Simulation summary

compound & symmetry & system & theory & result \\
\hline
Li2Cd4PtNi & R-3m & - & DFT-PBE & density of states within about 0.2 eV of the Fermi energy 0.380 states/eV per atom \\
ordered WGe$_{0.8}$Si$_{1.2}$ & Cm, No. 8 & biaxially strained by -2% in the (001) plane & DFT-PBEsol & unit-cell parameter a 12.32 Å; unit-cell edge length b 3.181 Å; lattice parameter c 10.35 Å; density 11.28 g/cm3; mean distance to the closest neighbouring atom 2.580 Å; minimum distance from Ge to its nearest neighbors 2.571 Å \\
Ca$_{3}$In$_{2}$P$_{4}$ & Pnnm, No. 58 & at the lattice parameters of Ca$_{3}$In$_{2}$As$_{4}$ & DFT-PBEsol & mean distance to the closest neighbouring atom 2.721 Å; average distance from the P site to its first coordination shell 2.930 Å \\
ordered Mg$_{0.5}$Zn$_{0.5}$O & P-6m2, No. 187 & biaxially strained by -1.5% in the (10-10) plane & r²SCAN+D3(BJ) & m$_{e}$* 0.28 m₀ \\
Ag$_{5}$CuSn$_{2}$ & Pmm2, No. 25 & - & WC & density of states within about 0.2 eV of the Fermi energy 0.284 states/eV per atom \\
CaAl2Ge2 & P-3m1 & +0.8% uniaxial strain along [0001] & DFT (LDA) & density of states within about 0.2 eV of the Fermi energy 0.117 states/eV per atom; energy difference ΔE with respect to the unstrained lattice 0.432 meV atom⁻¹; longitudinal stress in uniaxial tension (+) or compression (−) 0.779 GPa \\
PbSi5C6 & P31m & - & DFT-PBEsol & C13 57.82 GPa; C33 491.0 GPa; C44 126.4 GPa; VRH Poisson's ratio 0.189; v$_{L}$ (polycrystal) 8.906 km s⁻¹; transverse acoustic velocity v$_{T}$ in polycrystalline form 5.514 km s⁻¹ \\
MoReSe$_{4}$ & P-6m2, No. 187 & 3 GPa & rev-vdW-DF2 & density of states within about 0.2 eV of the Fermi energy 0.537 states/eV per atom \\
ordered Mg$_{0.4}$Cd$_{0.2}$Zn$_{0.4}$O & R3m, No. 160 & +2.25% (10-10) biaxial strain, out-of-plane dimension fixed & PET-OMAD-S (machine-learned potential) & energy difference ΔE with respect to the unstrained lattice 10.81 meV atom⁻¹; average of the two in-plane principal stresses (tension taken as positive) 5.853 GPa \\
Li$_{2}$VCoS$_{4}$ & C2/m, No. 12 & - & DFT-PBEsol & density 3.621 g/cm3; mean distance to the closest neighbouring atom 2.343 Å; unit-cell parameter a 13.05 Å; unit-cell edge length b 3.358 Å; lattice parameter c 5.909 Å; conventional-cell β 116.8 deg \\
CaTi2Ga2 & P4/nmm & - & DFT-PBE & calculated VBM–CBM gap 0.00 eV \\
ordered Sc$_{0.5}$In$_{0.5}$N & Cmmm, No. 65 & - & DFT-r2SCAN & volume per atom 12.1 A^3/atom \\